formula; case; method; remark; log10 of the reaction probability per collision from the gas (300 °C, if the layer doesn't block it)
reaction RhCp(CO)2* → RhCp(CO)* + CO* on Rh(211) precovered with 1.7 (Cp) per nm²; slab area 1.78 × 10⁻¹⁴ cm² per cell; harmonic transition-state theory on RPBE//rev-vdW-DF2; "the layer rearranges into a higher form than its reference, and a lower one may exist; the search may have missed a lower arrangement of the layer; may be too fast, as any rise to the separated fragments isn't counted"; 0.0